First-principles data

At the DFT-HSE06 level, tetragonal (P42/nmc) HfO2 with La on 12.5% of the cation sites, Ge on 6.25% of the cation sites and compensating vacancies on 3.12% of the O sites (stress-free, one quasi-random Hf26La4Ge2O62 cell) (remark: not checked against measurements; the tetragonal cell is distorted, and is tetragonal only on average) shows a calculated bandgap energy (counting any defect levels) of 5.8 eV.
At the ωB97M-V//r2SCAN+rVV10 level, adsorbed AlCl₃ on a bare β-Si₃N₄ (0001) surface (coverage 0.67 per nm², reacted: split into Al (on N) and 3 × Cl (on Si), 3 Al-Cl bonds opened) (remark: not checked against measurements; counts from the monomer, though the vapour can be largely dimers; the surface is metastable, as it has a lower form; other products may be lower) shows a reactive adsorption energy relative to the gas-phase molecule (negative = exothermic) of -6.06 eV.
At the ωB97M-V//ωB97X-D3(BJ) level, gaseous NbI5 (name: niobium pentaiodide) shows a cation relaxation energy (E_rearranged − E_neutral geometry) of -0.81 eV and an E(anion//anion) − E(anion//neutral) of -0.30 eV.
According to transition-state theory on r2SCAN+rVV10, the reaction Si-O + H2O → Si-OH + H-O of one molecule with one Si-O bond in densified amorphous SiO2 (at one 1.65 Å bond picked for a low transition state, with the attacked Si bonded to 4 O, and the leaving O to 2 Si at an angle of 123° to the bond) (remark: not checked against measurements; the glass is a bond-switching model; no tunnelling or back reaction) has a log10 of the attempt frequency in s⁻¹ at 25 °C, including the zero-point energy factor of 15.0, an intrinsic rate constant at 400 °C with the molecule in place at the bond (log10 of the value in s⁻¹) of 10.2, a base-10 logarithm of the per-bond reaction rate in s⁻¹ under equilibrium with the gas phase (p = 1 bar, T = 400 °C) of 4.8, a log10 of the attempt frequency in s⁻¹ at 400 °C, including the zero-point energy factor of 14.0, an intrinsic rate constant at 900 °C with the molecule in place at the bond (log10 of the value in s⁻¹) of 11.6 and a base-10 logarithm of the per-bond reaction rate in s⁻¹ under equilibrium with the gas phase (p = 1 bar, T = 900 °C) of 5.0.